Computed values

Na₄OCl₂ (space group I4/mmm) was studied in r²SCAN, where its magnetic moment equals 0.00 Bohr magnetons per atom.